Calculated properties

## RhThH6 [R-3m, No. 166]
DFT-r2SCAN results
E_form: -0.4 eV atom⁻¹

## ordered LuCr2Ga0.5Al0.5 [R-3m, No. 166]
r2SCAN+rVV10 results
volume per atom: 17 Å³/atom

## Sn3AuNa2 [P63/mmc, No. 194]
DFT-PBEsol results
calculated density: 6.58 g/cm^3
electronic density of states at the Fermi level N(EF): 0.21 per eV per atom

## PrBr [P63/mmc]
r2SCAN+rVV10 results
remark: 4f moments left out
net magnetic moment μ: 0.0 μ_B/atom

## ZrI (zirconium(I) iodide) [P4/nmm, No. 129]
r2SCAN+rVV10 results
spectral width of the transparent region above the lowest plasmon frequency: 0.00 eV
spectral bandwidth of optical hyperbolicity: 0.29 eV
C*: 10
CIE L*: 67
a* value: -3
b* value: -9

## TcLaSi [P4/nmm, No. 129]
DFT-r2SCAN results
electrical resistivity of a square nanowire 8 nm wide at 300 K (r2SCAN): 93.7 μΩ·cm

## LiGaC2N4 [C2/m, No. 12]
r2SCAN+D4 results
volume per atom: 10 Å³/atom

## ZrCuCsS3 [Cmcm, No. 63]
DFT-r2SCAN results
total (electronic + ionic) dielectric constant: 39

## ordered Na0.5Li0.5I [Pmc21, No. 26]
r2SCAN+rVV10 results
total (electronic + ionic) dielectric constant: 4

## CuTb3GeO7 [P63, No. 173]
DFT-r2SCAN results
E_form: -2.9 eV atom⁻¹

## NbGaCl6 [R-3, No. 148]
DFT-HSE06 results
calculated Eg^dir: 2.21 eV

## AgCs2I [Fm-3m, No. 225]
r2SCAN+rVV10 results
net magnetic moment μ: 0.0 μ_B/atom

## YbCuSb2 [P4/nmm]
DFT-r2SCAN results
net magnetic moment μ: 0.0 μ_B/atom

## Ge3SeS2 [Pnma, No. 62]
DFT-r2SCAN results
electronic contribution to the dielectric constant from r2SCAN: 9.90

## Be2VO3F3 [C2]
DFT (LDA) results
net magnetic moment μ: 0.0 μ_B/atom

## V3P [Pm-3n, No. 223]
a learned potential, Reuss's bound at 300 K, on a structure that the potential relaxed and DFT didn't results
Reuss bulk modulus at 300 K from a machine-learning interatomic potential: 200.2 GPa

## CrB-type NbB [Cmcm]
DFT-PBEsol results
PBEsol temperature derivative of pressure at constant volume and 300 K: 3.98 MPa/K

## Ir4Rh5Ti [R-3m, No. 166]
DFT-r2SCAN results
energy relative to competing phases: 6 meV atom⁻¹
electronic density of states at the Fermi level N(EF): 0.74 per eV per atom

## Be2ZrH [P-6m2, No. 187]
DFT-r2SCAN results
volume per atom: 10 Å³/atom

## HoAuCd [P-62m]
DFT-PBEsol results
full-QHA αV/3 at 300 K (PBEsol): 13.5 ×10⁻⁶ K⁻¹
proportion of the expansion from γ > 0 modes offset by γ < 0 modes at 300 K in PBEsol: 4 %
mean linear CTE mismatch vs 21 × 10⁻⁶/K at 300 K (PBEsol): 8.6 ×10⁻⁶ K⁻¹

## Ca2TlAsTe4 [Cm, No. 8]
r2SCAN+rVV10 results
remark: without LO-TO splitting
maximum zone-center phonon frequency (no LO-TO splitting): 204 cm-1

## BiBa4KP2 [I4/mcm, No. 140]
r2SCAN+rVV10 results
net magnetic moment μ: 0.0 μ_B/atom

## HoGa3B4O12 [R32, No. 155]
DFT-r2SCAN results
hydrostatic piezoelectric coefficient dh: 0.0 pC/N
max. piezoelectric shear coefficient d_shear: 15.8 pC/N
highest piezoelectric coupling k² for thickness-shear vibration: 10.7 %

## Mg4P2Te [R-3m, No. 166]
DFT-HSE06 results
calculated band gap Eg: 1.1 eV

## LaCuSi [P63/mmc]
PBEsol, quasi-harmonic to first order results
αL (directional mean, 300 K, PBEsol): 9.9 ×10⁻⁶ K⁻¹
PBEsol mean coefficient of linear thermal expansion (CLTE) between 300 and 1000 K: 10.6 ×10⁻⁶ K⁻¹
GGA-PBEsol mean Grüneisen coefficient at 300 K: 1.34
isochoric thermal pressure coefficient at 300 K calculated with the PBEsol functional: 2.56 MPa/K

## Ta2La3N6 [I4/mmm, No. 139]
DFT-r2SCAN results
calculated density: 8.57 g/cm^3
energy relative to competing phases: -154 meV atom⁻¹
crystal binding energy relative to isolated atoms: 6.77 eV atom⁻¹
electronic density of states at the Fermi level N(EF): 0.16 per eV per atom

## Sn2IrRh [P-3m1, No. 164]
DFT-r2SCAN results
volume per atom: 19 Å³/atom

## Ti2CsO3F3 [F-43m, No. 216]
DFT-HSE06 results
remark: without LO-TO splitting
maximum zone-center phonon frequency (no LO-TO splitting): 840 cm-1

## BeYBr [P-3m1, No. 164]
DFT-PBE results
E_form: -0.9 eV atom⁻¹

## V2BeC2 [R-3m]
DFT-r2SCAN results
frequency of the lowest-lying optical mode: 119 cm-1
frequency of the highest optical mode at q = 0 neglecting LO–TO splitting: 782 cm-1
r.m.s. frequency √⟨ω²⟩ of the vibrational modes: 517 cm-1

## MoV4O13 [Pmm2, No. 25]
DFT-r2SCAN results
remark: without LO-TO splitting
maximum zone-center phonon frequency (no LO-TO splitting): 1047 cm-1

## VLuN2 [P63/mmc, No. 194]
DFT-r2SCAN results
largest local moment: 0.48 Bohr magnetons
saturation magnetisation μ_0M_s: 0.00 T
magnetic energy difference ΔE = E_other − EFM (lowest-energy other order): -3 meV per magnetic atom